At the PBE level, Sc4Fe3CoRh4 (P2/m) shows a net spin moment of 0.65 Bohr magnetons per atom.